First-principles data

PBEsol0 predicts that a neutral missing platinum atom (V_Pt) (site 1 of 2) in Pt2SnTiS8 (space group P3m1) (36 atoms per supercell) (remark: doubtful: the moment doesn't fit the electron count, so bands are partly filled on this k-mesh) has a calculated gap between filled and empty levels of 0.000 eV, a net spin moment of the cell of 0.500 μB and a largest spin moment on one atom of 0.106 μB.